Nb(110)/tungsten carbide-structured TaN(10−10) by r2SCAN+rVV10 (remark: this method failed its lab check) -> work of interfacial separation per unit area 3.85 J/m², work of adhesion (limited to the metal's work of cohesion) 3.85 J/m², wetting angle θ 56 deg
La2SiO5(010) deposited on Pt(111), which rearranged by r2SCAN+rVV10 (remark: an idealized interface; this method failed its lab check) -> inverse interface capacitance 1/Ci (ions frozen) 1.7 m²/F, clamped-ion EOT penalty 0.6 Å
Nb5Se4(110) deposited on Si3Ge(210) [diamond structure (310)] by r2SCAN+rVV10 (remark: this method failed a lab check: work of separation) -> interface separation energy 1.30 J/m²
interface between Si0.5Zr0.5O1.71N0.19 and 4H-SiC by r2SCAN with hybrid band edges (remark: a learned potential made the glass) -> ΔEv (barrier for holes from 4H-SiC into Si0.5Zr0.5O1.71N0.19) 1.624 eV
Pnma ZrPtGe(100) on P-4m2 Ga2AsP(001) [zincblende (100)] by r2SCAN+rVV10 -> minimum interfacial distance 2.45 Å, interface dipole potential step ΔV -0.54 eV
Si(100) covered by WSi2, with segregated Be by r2SCAN with HSE06 band edges (remark: this method failed its lab check) -> n-type Schottky barrier 0.58 eV, p-type Schottky barrier 0.54 eV
cubic CdSe(110)/InGaSb2(100) [zincblende (110)] heterointerface, fit 3 by r2SCAN+rVV10 with dielectric-dependent hybrid r2SCAN band edges (remark: this method missed its lab check) -> valence band offset ΔEv (positive if lower in InGaSb2) -1.71 eV, conduction band offset ΔEc (positive if lower in InGaSb2) -0.01 eV
Ta2GaC(0001) contact to V2O5(001) by r2SCAN+rVV10 with HSE06 band edges (remark: this method failed a lab check: a barrier's change between two metals on one substrate) -> n-type Schottky barrier 0.23 eV, p-type Schottky barrier 2.60 eV
Al(001)/Al-terminated V2AlC(0001) by r2SCAN+rVV10 (remark: this method failed its lab check) -> work of interfacial separation per unit area 2.26 J/m², work of adhesion (limited to the metal's work of cohesion) 2.26 J/m², wetting angle θ 28 deg
Hf(0001) deposited on CuS2(100) by r2SCAN+rVV10 -> interface separation energy 5.30 J/m², minimum interfacial distance 2.41 Å, contact potential difference -0.72 eV
V2O5(001)/MgPSe3(0001) heterointerface by r2SCAN+rVV10 with HSE06 band edges -> valence band offset ΔEv (positive if lower in MgPSe3) -2.17 eV, conduction band offset ΔEc (positive if lower in MgPSe3) -2.34 eV
Mg2V2O7(001) deposited on Te(10-10) by r2SCAN+rVV10 -> interface separation energy 0.27 J/m², minimum interfacial distance 2.81 Å, interface dipole potential step ΔV -0.05 eV
Au2O3(110) deposited on Cu3TaSe4(100) by r2SCAN+rVV10 -> interface separation energy 1.07 J/m², minimum interfacial distance 1.84 Å, interface dipole potential step ΔV 1.67 eV
DyH2(110) deposited on ScPdSb(110) by r2SCAN+rVV10 (remark: this method failed a lab check: work of separation) -> interface separation energy 1.51 J/m²
AlInN2(100) [wurtzite (11-20)]/Ca4P2O(110) heterointerface by r2SCAN+rVV10 with HSE06 band edges -> valence band offset ΔEv (positive if lower in Ca4P2O) -1.04 eV, conduction band offset ΔEc (positive if lower in Ca4P2O) -0.56 eV
CoSi(110) deposited on GaP(110) by r2SCAN+rVV10 (remark: this method failed a lab check: work of separation) -> interface separation energy 1.50 J/m²
Fm-3m DyH2(110) on R3m GeTe(11-20) by r2SCAN+rVV10 -> minimum interfacial distance 2.78 Å, interface dipole potential step ΔV -2.51 eV
VIr3(111) deposited on ZrNi3(0001) by r2SCAN+rVV10 -> interface separation energy 5.47 J/m², minimum interfacial distance 2.61 Å, contact potential difference 0.85 eV
I41/amd WB(001) on I4/mmm MoSi2(001) by r2SCAN+rVV10 -> interface separation energy 3.35 J/m², minimum interfacial distance 2.31 Å, contact potential difference 0.06 eV
P42/mnm MoO2(100) on Fm-3m K2Se(111) by r2SCAN+rVV10 with HSE06 band edges (remark: this method failed a lab check: a barrier's change between two metals on one substrate) -> n-type Schottky barrier 2.54 eV, p-type Schottky barrier 0.42 eV
F-43m InAs(110) on P63/mmc AgAlO2(10-10) by r2SCAN+rVV10 with HSE06 band edges -> valence band offset ΔEv (positive if lower in AgAlO2) 1.57 eV, conduction band offset ΔEc (positive if lower in AgAlO2) -1.01 eV
amorphous Y0.8Hf0.2O0.97N0.42 on GaN by r2SCAN with hybrid band edges (remark: a learned potential made the glass) -> ΔEv (barrier for holes from GaN into Y0.8Hf0.2O0.97N0.42) -0.298 eV
ZrO2 covered by crystalline TaWN2, interfacial oxygen 7 nm⁻² by r2SCAN (remark: a learned potential made the glass; this method failed its lab check) -> EWF 4.849 eV
TaSi2(10-10) contact to NaInS2(10-14) by r2SCAN+rVV10 with HSE06 band edges (remark: this method failed a lab check: a barrier's change between two metals on one substrate) -> n-type Schottky barrier 0.50 eV, p-type Schottky barrier 2.30 eV